Simulation summary

| formula | case | method | remark | net Ni growth per cycle (200 °C) [atoms/nm²] | net Ni growth per cycle (300 °C) [atoms/nm²] | net Ni growth per cycle (400 °C) [atoms/nm²] |
|---|---|---|---|---|---|---|
| Ni(acac)2-based thermal ALD of nickel on nickel (111) with O2 as the reactant gas | doses: 10 Pa for 2 s then 100 Pa for 10 s, with 5 s purges, acac: acetylacetonate | a mean-field microkinetic model on rev-vdW-DF2 (worse than guessing on published processes) | this model missed its lab check; the growth of metal is probably false, as such processes give oxides; may miss an oxide, with no Hubbard U; the model has no sink for the precursor's carbon, so any that stays limits growth; saturation is unsure, as dense layers rebuild the surface; self-limited growth | 1.3 | 1.8 | 2.6 |